First-principles data

When one Br atom on free-standing graphene with a four-atom hole (one C and its three neighbours) whose 6 rim atoms each carry one H (atom at the site where it lands) is calculated with r2SCAN+rVV10, the distance along the surface normal from the sheet mid-plane is 2.74 Å, the Bader charge on Br is -0.67 e, the on-site magnetic moment of Br within the PAW radius is 0.07 μB, the smallest separation between the guest bromine and any hydrogen atom of the host sheet is 2.43 Å, the max. atomic displacement (sheet) is 0.11 Å and the M_tot (spin) is 1 μB. We ran harmonic transition-state theory on optB88-vdW//rev-vdW-DF2 on the reaction TaCp(CO)4* → TaCp(CO)3* + CO* on N-terminated ε-TaN(10-11) (remark: the same calculation in rev-vdW-DF2 missed its lab check on barriers) and found that its log₁₀ of the forward rate constant kf (s⁻¹) at 200 °C is 8.8, its log₁₀ of the forward rate constant kf (s⁻¹) at 300 °C is 9.8, its log₁₀ of the forward rate constant kf (s⁻¹) at 400 °C is 10.4, its common logarithm of the rate constant of the back reaction in s⁻¹ per site, at 300 °C and unit coverages is -7.1 and its log10 γ at 300 °C, γ = reaction probability per gas-surface collision is 0.0. We ran ωB97M-V//ωB97X-D3(BJ) on gaseous Mg(EtCp)(OH) (name: (ethylcyclopentadienyl)(hydroxo)magnesium) (remark: the ion is at best metastable) and found that its Mg 3s character of the added electron's orbital in the geometry-optimised anion is 56 %, its weight of the relaxed anion's excess-electron orbital outside the span of the occupied free-atom shells is 34 % and its root-mean-square radius of the excess electron's orbital at the optimized anion geometry is 3.0 Å. We ran BEEF-vdW on rev-vdW-DF2 geometries on an ordered monolayer of the carboxylic acid C7H6O2 (R-COOH → RCOO* + H*, R = phenyl, H* on a surface anion) on bare GaN(10-10) surface (remark: this kind of calculation missed its lab check) and found that its grafting density σ with minimum energy per molecule (σ = 2.43, 3.04 or 4.06) is 3.04 molecules/nm². We ran r2SCAN+rVV10 on a free-standing (100) slab of polar orthorhombic (Pca21) ZrO2 with 6 cation layers (polarization along c, 1×2 supercell of 51 Å², unpassivated, 2 Nd on Zr sites plus 1 V_O, dopants in the central layers) (remark: not checked against measurements; the doped film is only metastable) and found that its ΔE_sol for host + hexagonal Nd2O3 → Nd-doped host + monoclinic ZrO2 is 0.722 eV per Nd and its size of the change in the vacuum-level discontinuity caused by doping is 0.42 eV. When a surface Hf atom (bonded to 4 O and 2 F, and to Br of the adsorbate; 1.1 Å below the adsorbate-free surface's top heavy atom) beside intact adsorbed HBr on surface-fluorinated monoclinic HfO2(001) bearing 7.6 bridging fluorine atoms per square nanometer (at a coverage of 0.95/nm²) is calculated with PBEsol ΔSCF on r2SCAN+rVV10 geometries (remark: its lab check passed, but had no case like this; one of several forms of this termination; the surface is metastable, as it has a lower form; at best metastable, as a reacted form is lower; less sure for a transition metal in a compound), the binding energy offset of the hafnium 4f7/2 photoemission peak from the substrate's own peak is 0.19 eV. We ran ωB97M-V/SMD//B3LYP-D4 on the HOCl + GeH2(OH)(SiH3) reaction yielding HCl + GeH2(OH)(OSiH3) in water (1 M in pure H2O, no dissociation, no explicit solvent waters) (remark: checked against only a few measurements) and found that its Gibbs free energy of reaction at 25 °C is -366.0 kJ mol⁻¹ and its electronic energy difference ΔEel (products minus reactants) is -372.1 kJ mol⁻¹. When a single Nb adatom on monolayer WSe2 is calculated with HSE06+D3(BJ)//r2SCAN+rVV10 (remark: the same calculation in r2SCAN+rVV10 missed its lab check on metal adatoms; the adatom is metastable, as it's lower once it enters or rearranges the surface), the ΔE_ads from the free atom (negative = exothermic) is -1.930 eV. When a Ga atom (bonded to 4 O at 1.85 to 1.87 Å; 3.8 Å from the defect's centre; 1.8 Å into the amorphous InGaZn4O7 from the interface) at an O vacancy with added 2 H (charge +4; 2.0 Å into the amorphous InGaZn4O7 from the interface) in a stack of amorphous InGaZn4O7 capped with amorphous HfO2 is calculated with r2SCAN ΔSCF on HSE06 geometries (remark: atoms' shifts narrowly missed their lab check; one small model of the interface; includes a wider rearrangement of the stack; the passivant doesn't stay bonded at the defect), the Ga 2p XPS peak shift toward higher binding energy from the average position inside the amorphous InGaZn4O7 before the defect is introduced is 0.56 eV. We ran DFT-r2SCAN on an O atom (bonded to 2 In and 2 Zn at 1.94 to 2.15 Å) in amorphous phase of In-Ga-Zn-O with 5:1:6 cation stoichiometry (defect-free, melt-quenched sample 6) (remark: such values missed their lab check; a learned potential made the glass) and found that its ¹⁷O NMR quadrupolar coupling parameter C_Q is -3.27 MHz and its quadrupole asymmetry parameter η is 0.38. We ran DFT-r2SCAN on an oxygen dopant on a phosphorus site next to interstitial hydrogen in GaP (gallium phosphide) (charge 0, atom: Ga with 1 O at 1.99 Å and 3 P at 2.34 to 2.40 Å, 2.0 Å from the defect) and found that its ground-state partial charge on gallium from Bader analysis is 1.02 e and its Bader charge difference Δq of Ga (defective minus pristine crystal) is 0.22 e. We ran r2SCAN on r2SCAN+rVV10 geometries on a V atom (in C3H7O2V; bonded to 2 O, and to 2 O of the surface) of the adsorbed product of the step O-H* + O-VO(OiPr)2* → (O)2VO(OiPr)* + iPrOH (earlier: VO(OiPr)3 binds at O-H and loses OiPr as iPrOH) on a-SiO2 with OH coverage of 4.1 nm⁻² (at a coverage of 0.69/nm²) (remark: one small patch, and a learned potential made the glass; the surface is metastable, as it has a lower form; the product may have lower forms; less sure, as electrons probably drifted into a level that the hole pulls down) and found that its Bader charge of V with the core hole (hole charge included) is 1.91 e and its core-hole-induced increase in the adsorbate's Bader electron count (overestimates CT) is 0.58. When a single Cl adatom on bare Si(100), with buckled dimers (p(2×2)) is calculated with transition-state theory on HSE06//r2SCAN+rVV10 with r2SCAN+rVV10's prefactor (remark: the same calculation in r2SCAN+rVV10 missed its lab check on barriers), the per-path rate constant for hopping in the direction with the second-lowest barrier at 25 °C is 2.8e-16 s⁻¹, the per-path rate constant for hopping in the direction with the second-lowest barrier at 100 °C is 1.3e-10 s⁻¹, the per-path rate constant for hopping in the direction with the second-lowest barrier at 250 °C is 0.00038 s⁻¹ and the per-path rate constant for hopping in the direction with the second-lowest barrier at 400 °C is 1.5 s⁻¹. We ran DD-PBE0 on HSE06 geometries on an iron dopant on an yttrium site in cubic yttria (charge -2, spin 3/2, on the Y site with 6 O at a mean 2.28 Å, about C1 symmetry, nucleus: Y with 6 O at 2.25 to 2.36 Å, 3.2 Å from the atom with the most spin, mean of 2 alike) and found that its local spin population from Voronoi analysis is -0.070 electrons. We ran HSE06+D3(BJ) on an O vacancy near the interface between amorphous HfO2 and monolayer MoS2, HfO2 on top (3.0 Å deep in amorphous HfO2 from interface 2, site coordinated to 4 Hf, EF = 0 measured from the VBM of 1L MoS2, molecular O2 reference) (remark: one site in one model; not checked against measurements) and found that its formation energy for a defect charge of +1 is 3.71 eV and its formation energy for a defect charge of 0 is 6.51 eV. We ran LAK on r2SCAN geometries on an In atom (neighbours O at 2.06, 2.18, 2.20, 2.21, 2.27 and 2.32 Å; nearest metal Ga at 3.08 Å; 6.27 Å from the defect) at an O vacancy holding one H (charge 0; as H on metal; the missing O was bonded to 3 In and 1 Zn; nearest metals Zn at 1.8 Å, In at 2.2 Å, In at 2.4 Å, In at 2.4 Å and Ga at 3.7 Å) in glassy InGaZnO4 (remark: a learned potential made the glass; it may ionize in a larger cell; this form is never the stable one in HSE06) and found that its integrated s spin density within the atom's PAW sphere is 0.004 electrons, its p component of the local spin magnetization in the PAW sphere is 0.002 electrons and its spin-up minus spin-down d occupation in the atom's PAW sphere is 0.001 electrons. When V_O in amorphous In-Sb-O (In:Sb = 5:1 at. ratio) is calculated with DFT-r2SCAN (remark: a learned potential made the glass; not checked against measurements), the σ(Em,min) over sites, single vacancy hop, q = +2 is 0.24 eV. When the gas-phase ion-pair formation e⁻ + ScCp2(SH) → ScCp(SH)⁺ + Cp⁻ + e⁻ is calculated with r2SCAN-D4//ωB97X-D3(BJ) (remark: not checked against measurements), the 0 K thermochemical limit for the reaction is 8.42 eV. We ran HSE06 on r2SCAN geometries on an O atom (bonded to 2 Ga and 1 Zn; 3.11 Å from the defect) at interstitial H (charge +1; as a hydroxyl; nearest metals Ga at 2.3 Å, Zn at 2.5 Å, In at 2.6 Å, Ga at 3.0 Å and In at 3.2 Å) in amorphous phase of In-Ga-Zn-O with 2:3:1 cation stoichiometry (remark: such values missed their lab check; a learned potential made the glass) and found that its ¹⁷O NMR quadrupolar coupling parameter C_Q is 4.93 MHz. We ran binary-encounter-Bethe (BEB) theory on G0W0 levels//ωB97X-D3(BJ) on gaseous ReF3 (name: rhenium trifluoride) (remark: not checked against measurements) and found that its kiz (Maxwellian, Te = 2 eV) is 3.1e-16 m³/s, its kiz (Maxwellian, Te = 3 eV) is 2e-15 m³/s, its kiz (Maxwellian, Te = 5 eV) is 1.1e-14 m³/s and its kiz (Maxwellian, Te = 10 eV) is 5.6e-14 m³/s. We ran DFT-r2SCAN on an O atom (bonded to 2 In, 1 Ga and 1 Zn; 3.23 Å from the defect) at interstitial H (charge -1; as a hydroxyl; nearest metals Ga at 2.2 Å, Ga at 2.7 Å, Ga at 2.7 Å, Ga at 2.8 Å and In at 3.0 Å) in amorphous phase of In-Ga-Zn-O with 1:4:1 cation stoichiometry (remark: such values missed their lab check; a learned potential made the glass; metals trap two of the electrons, and in HSE06 such forms are almost never as stable as charge +1; includes a lasting rearrangement of the glass) and found that its ¹⁷O NMR quadrupolar coupling parameter C_Q is -2.95 MHz and its quadrupole asymmetry parameter η is 0.43. When an In dangling bond (backed by two As and two O) with added OH near the interface of Al2O3 on In-terminated InAs(001) (interface 1 (cation-terminated upper (001) face of InAs under Al2O3), 1.0 Å into InAs) is calculated with DFT-r2SCAN (remark: one site in one model; the passivant also bonds to other atoms; this method missed its lab check), the O-H bond length, charge state 0 is 0.965 Å, the harmonic ν(O-H) at charge state 0 is 3729 1/cm, the O-H stretching-mode wavenumber including anharmonicity, charge state 0 is 3539 1/cm, the harmonic O-D stretching-mode wavenumber in the 0 charge state is 2715 1/cm and the anharmonically corrected O-D stretch wavenumber for charge state 0 is 2613 1/cm. When a rhodium dopant on a titanium site in rutile titanium dioxide (magnetic moment 2 μB in charge state +1 and 1 μB in charge state 0, metastable configuration in charge states +1 and 0) is calculated with DFT-r2SCAN (remark: depends on the cell's size; this method missed its lab check), the (+1/0) CTL above the VBM is 0.43 eV and the (+1/0) CTL below the CBM is 1.78 eV. When a Ti atom (bonded to 4 N, and to Cu of the surface) of intact adsorbed Ti(NMe2)4 on bare Cu(111) (coverage 0.67 per nm²) is calculated with RPBE ΔSCF on r2SCAN+rVV10 geometries (remark: not checked against measurements; less sure for a transition metal in a compound), the core-level Ti 2p3/2 binding-energy shift (relative to Ti bonded to 4 N in gaseous Ti(NMe2)4, after adding the adsorbate-free surface's work function) is -0.36 eV.